DFT results

## Ca adatom on a free-standing 1H-MoSe$_2$ monolayer containing a single top-layer Se vacancy
RPBE on r²SCAN+rVV10 geometries results
remark: the same calculation in r2SCAN+rVV10 missed its lab check
depth of the deepest binding site below the free-atom energy (positive if bound): 2.85 eV
transition-state energy relative to the isolated atom, for passage through the sheet: 2.73 eV

## Al (space group Fm$\bar{3}$m, no. 225), pair of boron and oxygen interstitials, 108-site supercell, 2.62 Å apart, sharing no host neighbours, B beside 4 Al, O beside 4 Al
RPBE on rescaled r²SCAN geometries results
remark: not checked against measurements; takes r2SCAN's k-mesh correction, which is too large for this functional
binding energy of the complex (positive if association is favoured): -0.501 eV

## Cu (space group Fm$\bar{3}$m, no. 225), Si_Cu + O_i defect complex, 108-site supercell, 3.28 Å apart, sharing 3 host neighbours, O beside 6 Cu
PBEsol on rescaled r²SCAN geometries results
remark: not checked against measurements
binding energy of the complex (positive if association is favoured): -0.088 eV

## lone Cu atom on a substrate-free pristine 1H-MoTe$_2$ single layer
r²SCAN+rVV10 results
remark: this method missed its lab check
depth of the deepest binding site below the free-atom energy (positive if bound): 2.14 eV
transition-state energy relative to the isolated atom, for passage through the sheet: -1.17 eV
most favourable site energy per Cu atom relative to bulk Cu: 2.00 eV
E$_f$ of the penetration transition state (μ_Cu = bulk Cu): 2.97 eV

## one Cr atom on free-standing pristine monolayer 1H-NbS2
RPBE on rev-vdW-DF2 geometries results
remark: the same calculation in r2SCAN+rVV10 missed its lab check
depth of the deepest binding site below the free-atom energy (positive if bound): 3.27 eV
transition-state energy relative to the isolated atom, for passage through the sheet: -0.41 eV

## single Rh adatom on suspended graphene containing a divacancy with its 4 edge atoms alternately replaced by N and O
HSE06+rVV10 on r²SCAN+rVV10 geometries results
remark: the same calculation in r2SCAN+rVV10 missed its lab check
depth of the deepest binding site below the free-atom energy (positive if bound): 3.79 eV
transition-state energy relative to the isolated atom, for passage through the sheet: -2.14 eV
ΔE at the most stable site, relative to an adatom on the defect-free sheet: -2.52 eV
energy at the through-sheet saddle point with respect to an adatom on the defect-free sheet: -0.87 eV

## one Au atom on free-standing monolayer h-BN with a four-atom hole (one B and its three neighbours)
rev-vdW-DF2 on r²SCAN+rVV10 geometries results
remark: the same calculation in r2SCAN+rVV10 missed its lab check
depth of the deepest binding site below the free-atom energy (positive if bound): 1.80 eV
transition-state energy relative to the isolated atom, for passage through the sheet: -1.61 eV
ΔE at the most stable site, relative to an adatom on the defect-free sheet: -1.43 eV
energy at the through-sheet saddle point with respect to an adatom on the defect-free sheet: -1.24 eV

## one Al adatom on freestanding monolayer h-BN with a ring vacancy of six atoms whose 6 edge atoms each bear one H
r²SCAN+rVV10 results
remark: this method missed its lab check
depth of the deepest binding site below the free-atom energy (positive if bound): 0.66 eV
transition-state energy relative to the isolated atom, for passage through the sheet: 0.34 eV
most favourable site energy per Al atom relative to bulk Al: 3.07 eV
E$_f$ of the penetration transition state (μ_Al = bulk Al): 4.07 eV
ΔE at the most stable site, relative to an adatom on the defect-free sheet: -0.36 eV
energy at the through-sheet saddle point with respect to an adatom on the defect-free sheet: 0.64 eV

## Ru (space group P6$_3$/mmc, no. 194), pair of H atoms occupying interstitial sites, 96-site supercell, 2.71 Å apart, sharing 2 host neighbours, each H beside 6 Ru
r2SCAN results
remark: not checked against measurements
binding energy of the complex (positive if association is favoured): -0.002 eV

## one calcium atom on free-standing monolayer 1H-WS$_2$ with a vacancy of one tungsten and three of its sulfur neighbours (cut from the upper face)
HSE06+rVV10 on r²SCAN+rVV10 geometries results
remark: the same calculation in r2SCAN+rVV10 missed its lab check
depth of the deepest binding site below the free-atom energy (positive if bound): 4.05 eV
transition-state energy relative to the isolated atom, for passage through the sheet: -2.88 eV
ΔE at the most stable site, relative to an adatom on the defect-free sheet: -3.09 eV
energy at the through-sheet saddle point with respect to an adatom on the defect-free sheet: -1.92 eV

## one Hf atom on free-standing pristine monolayer 1T-PtSe2
RPBE on r²SCAN+rVV10 geometries results
remark: the same calculation in r2SCAN+rVV10 missed its lab check
depth of the deepest binding site below the free-atom energy (positive if bound): 6.90 eV

## single Sr atom on free-standing graphene with a V4 pore formed by removing a C atom together with its three nearest neighbours, 6 rim atoms each capped by one H
r²SCAN+rVV10 results
remark: this method missed its lab check
depth of the deepest binding site below the free-atom energy (positive if bound): 2.55 eV
transition-state energy relative to the isolated atom, for passage through the sheet: -1.64 eV
most favourable site energy per Sr atom relative to bulk Sr: -0.58 eV
E$_f$ of the penetration transition state (μ_Sr = bulk Sr): 0.33 eV
ΔE at the most stable site, relative to an adatom on the defect-free sheet: -1.30 eV
energy at the through-sheet saddle point with respect to an adatom on the defect-free sheet: -0.39 eV